First-principles data

When TaSeS in R3m ((2,2) superlattice) is calculated with LDA, the D(E) averaged from about 0.4 eV below to about 0.4 eV above EF is 0.541 states/eV per atom.
When PdIrCo4Pt2 in P2/m ((1,1) superlattice) is calculated with PBEsol, the mean interatomic distance between iridium and its 12 nearest neighbouring atoms is 2.621 Å and the mean interatomic distance between palladium and its 12 nearest neighbouring atoms is 2.627 Å.
When Pt3PdSi2Ge2 in Pm (1 + 1 superlattice) is calculated with r2SCAN, the cell volume per atom is 15.7 Å³/atom.
When TiNbCN in P3m1 is calculated with r²SCAN+rVV10, the cell volume per atom is 10.4 Å³/atom.
We ran GW (G0W0@PBEsol) on ordered CdSe0.5Te0.5 in P-4m2 and found that its calculated electronic band gap is 1.05 eV.
When Rb2NaAuO in P4/mmm is calculated with PBEsol, the density is 4.833 g/cm^3, the mean nearest-neighbour distance is 2.726 Å, the a-axis length is 5.613 Å, the unit cell dimension c is 4.437 Å and the mean interatomic distance between sodium and its 2 nearest neighbouring atoms is 2.219 Å.
We ran PBE on Cd3ZnS2Te2 in Pm and found that its density is 5.112 g/cm^3, its mean nearest-neighbour distance is 2.547 Å, its a-axis length is 7.533 Å, its b lattice parameter is 4.361 Å, its unit cell dimension c is 7.580 Å and its conventional unit-cell parameter β is 109.7 °.
We ran MACE-MPA-0 (machine-learned potential) on BaCaZrNbO6 in Cm ((1,1) superlattice) and found that its ω_max(Γ) of the simulation cell is 660.2 cm^-1.